First-principles data

We ran r2SCAN meta-GGA on HfTiMnCo (space group P4mm) and found that its stiffness matrix element C11 is 335 GPa, its stiffness matrix element C12 is 81.7 GPa, its stiffness matrix element C13 is 86.0 GPa, its stiffness matrix element C33 is 334 GPa, its stiffness matrix element C44 is 64.6 GPa and its stiffness matrix element C66 is 73.5 GPa.